First-principles data

| Formula | Symmetry | Functional | Average volume per atom [Å3/atom] |
|---|---|---|---|
| monoclinic Ag2Mg2SeO6 | C2/m, monoclinic | DFT-r2SCAN | 12.8 |